First-principles data

Within HSE06 ΔSCF on r²SCAN+rVV10 geometries, a C atom (in a molecule with no bond to the surface; bonded to 2 H, C and Si) of intact adsorbed (3-aminopropyl)triethoxysilane on SiO2(101) (α-cristobalite, single SiOH: 4.9 nm⁻²) (coverage 0.61 × 10¹⁴ cm⁻²) (remark: its lab check passed, but had no case like this) is found to have a core-level C 1s binding energy (from the vacuum level of the adsorbate-free surface, calibrated to one measured line) of 289.86 eV.